| Crystal | Symmetry | System | Functional | Result |
|---|---|---|---|---|
| zincblende GaP | - | interstitial S diffusion, neutral | HSE | migration barrier for 3D diffusion 0.95 eV |
| Y$_{2}$Sc$_{4}$Al$_{3}$C$_{3}$ | C2/c, no. 15 | - | r²SCAN | formation energy -0.6 eV per atom |